Calculated properties

cubic intermetallic FeCo2Be [Fm-3m]; r²SCAN; density 7.55 g/cm³; energy above competing phases 54 meV/atom; cohesive energy 4.63 eV/atom; states at Fermi level 0.63 per eV per atom
orthorhombic GaAl2As3 (gallium aluminum arsenide) [Cmc21]; r2SCAN+rVV10; density 4.26 g/cm³; energy above competing phases 12 meV/atom; cohesive energy 3.82 eV/atom
LaThPd2As2O2 [P4mm]; r²SCAN; density 8.85 g/cm³; energy above competing phases 97 meV/atom; cohesive energy 5.79 eV/atom; states at Fermi level 0.59 per eV per atom
CsLa4Zn2GeAsO5 [P2/m]; r²SCAN; density 6.06 g/cm³; cohesive energy 5.30 eV/atom